Simulation summary

Compound; Symmetry; Case; Method; Remark; Result
orthorhombic Ge2ScSb3Se4Te4; C222; -; PET-OMat-S (machine-learned potential); -; volume 29.3 Å³/atom
orthorhombic HfTiSi4; F222; (110) facet, film thickness 8.5 Å; DFT (PBE); -; work function 4.09 eV
tetragonal SnSi4Ge5; I-4; -; DFT-LDA; -; energy of formation 0.03 eV/atom
trigonal WMoS2Se2; P-3m1; Bi(W), 1-in-6 replacement; PBE+D3(BJ); doubtful; "net spin moment of the cell 0.270 μB; largest spin moment on one atom 0.058 μB"